DFT results

When a TaNb$_{3}$Mo(100) slab (No. 2) (film 10.3 angstroms in thickness) is calculated with r2SCAN, the mean distance to the closest neighbouring atom is 2.710 Å, the film thickness t from the outermost nuclear positions is 8.870 Å and the minimum atomic pair distance r$_{min}$ is 2.582 Å.
We ran PBEsol on a FeCo$_{2}$Ni$_{2}$(10$\bar{1}$1) slab (No. 166) (film 8.5 angstroms in thickness) and found that its magnetic moment per atom is 1.48 μB/atom.
When ZrNb$_{4}$TaGe$_{4}$ (No. 83) is calculated with r2SCAN (remark: doubtful: the average over energy may be far from the value at the Fermi level itself, and can even change the other way), the DOS within ~0.4 eV of E$_{F}$ is 0.485 states/eV per atom.
We ran r2SCAN on a sodium atom occupying an indium lattice site in α-copper indium diselenide (on 1 of 8 sublattice sites) and found that its length of lattice vector a is 5.793 Å, its unit-cell edge length c is 11.74 Å, its average bond length at the dopant site (4 nearest neighbors) is 2.729 Å and its per-atom volume change ΔV/V$_{0}$ is 0.172 %.
When Mg3ZnSe3Te (Pm) is calculated with PBEsol, the volume per atom is 26.7 Å³/atom.
When La$_{2}$Ir$_{4}$InGa$_{3}$ (No. 115) is calculated with r2SCAN, the formation energy per atom is -0.75 eV atom⁻¹.
We ran HSE06 on an antimony atom occupying a bismuth lattice site in SrBiO$_{2}$Br (No. 11) (on 1 of 6 sublattice sites) and found that its calculated maximum bandgap in the neighbourhood of the Fermi energy is 4.372 eV and its calculated E$_{gap}$ (HOMO-LUMO) is 4.372 eV.
We ran v2-sregTM on a (110)-cut slab of Hf$_{5}$In$_{3}$ (slab thickness ca. 11 Å, Miller indices {100} in the underlying cubic lattice, Sn substitution at the outermost In positions) and found that its work function Φ is 4.03 eV.
When a La$_{2}$SnSe$_{5}$(100) slab (No. 55) (film 12.1 angstroms in thickness) is calculated with r2SCAN, the work function Φ is 5.49 eV.
We ran PBEsol on Ge substituting for Tl in AgCuTl2Cl6 (I4/mmm) (1 in 8) (remark: doubtful: the cell's symmetry or starting geometry may have kept it from a lower structure) and found that its ΔE$_{sub}$ is 1.48 eV.
We ran MS-PBEl on a (10$\bar{1}$0)-cut slab of Be$_{2}$Re (approximately 11 Å thick) and found that its DOS within ~0.2 eV of E$_{F}$ is 0.446 states/eV per atom.
When a neutral missing manganese atom in HMnNiO$_{3}$ (No. 36) (24-atom supercell, elemental reference states) is calculated with HSE06 (remark: doubtful: it includes the strain energy of another functional's geometry), the energy of formation is 8.04 eV.
We ran PBEsol on a CdHg$_{4}$Se$_{4}$Te(100) slab (No. 119) (film 6.6 angstroms in thickness) and found that its calculated E$_{g}$^dir is 0.476 eV.
When a neutral chromium antisite on the iron site in CrRuFeGe (No. 160) (simulation box of 32 atoms) is calculated with TM (remark: doubtful: the moment doesn't fit the electron count, so bands are partly filled on this k-mesh), the total spin moment per cell is 1.777 μ_B and the max. atomic spin moment m$_{s}$ is 1.991 μ_B.
We ran PBEsol on iron disilicide (FeSi$_{2}$) (No. 136) and found that its G$_{VRH}$ is 68.05 GPa, its Young's modulus (Voigt–Reuss–Hill average) is 177.5 GPa, its elastic stiffness c11 is 212.0 GPa, its elastic stiffness c12 is 196.7 GPa, its elastic stiffness c13 is 60.91 GPa and its elastic stiffness c33 is 299.7 GPa. When FeSi2 (Cmce) is measured, the Young's modulus is 205 GPa.
We ran r2SCAN on a LiVF$_{4}$(100) slab (No. 65) (film 9.6 angstroms in thickness) and found that its magnetic moment per atom is 0.33 μB/atom.